## α-Al2O3 [#167], Pd dopant on an Al site (Pd_Al), charge -2, spin 1/2, about C1 symmetry, nucleus: O with 3 Al at 1.80 to 1.92 Å and 1 Pd at 2.30 Å, 2.3 Å from the atom with the most spin
HSE06 results
principal ¹⁷O hyperfine value (smallest in size): -39.1 MHz
principal ¹⁷O hyperfine value (middle in size): -39.2 MHz
principal ¹⁷O hyperfine value (largest in size): -69.6 MHz
core-polarization part of the isotropic ¹⁷O hyperfine coupling: 7.45 MHz

## monoclinic HfO2, Ti–N defect pair (Ti_Hf–N_i), charge 0, spin 1/2, about C1 symmetry, nucleus: O with 1 N at 1.32 Å, 1 Ti at 1.94 Å and 2 Hf at 2.54 to 2.81 Å, part of the defect, 1.32 Å from the atom with the most spin
HSE06 results
remark: this charge is never the stable one
principal ¹⁷O hyperfine value (smallest in size): 24.6 MHz
principal ¹⁷O hyperfine value (middle in size): 34.4 MHz
principal ¹⁷O hyperfine value (largest in size): -156 MHz
core-polarization part of the isotropic ¹⁷O hyperfine coupling: 54.2 MHz

## HfZrO4 [#7], Ga–vacancy defect pair (Ga_Hf–V_O), polar orthorhombic phase, Hf and Zr in alternate (001) planes, charge -2, spin 1/2, on the O site with 2 Hf and 1 Zr at a mean 2.11 Å, about C1 symmetry, nucleus: O with 1 Hf at 2.02 Å and 2 Zr at 2.03 to 2.11 Å, 5.68 Å from the atom with the most spin
HSE06 results
principal ¹⁷O hyperfine value (smallest in size): -10.5 MHz
principal ¹⁷O hyperfine value (middle in size): -10.6 MHz
principal ¹⁷O hyperfine value (largest in size): -14.7 MHz
core-polarization part of the isotropic ¹⁷O hyperfine coupling: 0.84 MHz

## MgO, Sc–Sc defect pair (Sc_Mg–Sc_Mg), charge 0, spin 1, about D2h symmetry, nucleus: O with 5 Mg at 2.07 to 2.12 Å and 1 Sc at 2.25 Å, 2.25 Å from the atom with the most spin, mean of 4 alike
HSE06 results
principal ¹⁷O hyperfine value (smallest in size): 0.53 MHz
principal ¹⁷O hyperfine value (middle in size): -0.89 MHz
principal ¹⁷O hyperfine value (largest in size): 0.97 MHz
core-polarization part of the isotropic ¹⁷O hyperfine coupling: 0.39 MHz

## monoclinic ZrO2 [#14], Sc–vacancy defect pair (Sc_Zr–V_O), charge 0, spin 1/2, on the O site with 3 Zr at a mean 2.09 Å, about C1 symmetry, nucleus: O with 4 Zr at 2.11 to 2.28 Å, 4.97 Å from the atom with the most spin
HSE06 results
principal ¹⁷O hyperfine value (smallest in size): -5.04 MHz
principal ¹⁷O hyperfine value (middle in size): -5.16 MHz
principal ¹⁷O hyperfine value (largest in size): -8.71 MHz
core-polarization part of the isotropic ¹⁷O hyperfine coupling: 0.66 MHz

## alpha-quartz SiO2 [P3221], Zr on Si's site next to interstitial F, charge 0, spin 1/2, about C1 symmetry, nucleus: O with 1 Si at 1.67 Å and 1 Zr at 2.16 Å, with the most spin
HSE06 results
principal ¹⁷O hyperfine value (smallest in size): 77.0 MHz
principal ¹⁷O hyperfine value (middle in size): 78.6 MHz
principal ¹⁷O hyperfine value (largest in size): -281 MHz
core-polarization part of the isotropic ¹⁷O hyperfine coupling: 102 MHz